DFT results

According to r2SCAN ΔSCF on r2SCAN+rVV10 geometries, a C atom (in a molecule with no bond to the surface; bonded to 3 H and N; one of 4 alike) of intact adsorbed Hf(NEtMe)4 on α-cristobalite SiO2(101) with 2.4 OSiMe3 and 2.4 OH per nm² (coverage 0.61 per nm²) (remark: its lab check passed, but had no case like this; one of several forms of this termination) has a BE(C 1s) relative to E_vac of the surface prior to adsorption (single-line experimental calibration) of 289.93 eV.